{"formula": "RhNiAl2", "sg": "P4/mmm", "case": "under uniaxial strain of +2.4% in the [001] direction", "xc": "PBE", "lowest Γ-point phonon frequency excluding acoustic modes (imaginary reported as negative) [cm⁻¹]": 140.9}
{"formula": "ordered Sn0.25Ge0.5Si0.25O2", "sg": "C2/m", "xc": "PBEsol+D3", "hole eff. mass (directional harmonic avg.) [m₀]": 1.356}
{"formula": "ordered Ge0.75Si0.25", "sg": "P3m1", "xc": "PBEsol", "volume [Å³/atom]": 22.0}
{"formula": "B20 RuGe", "sg": "P2_13", "xc": "PBE", "Hill-averaged shear modulus GH [GPa]": 78.37, "Hill-averaged Young's modulus [GPa]": 204.2, "C11 [GPa]": 235.6, "C12 [GPa]": 141.3, "C44 [GPa]": 110.2}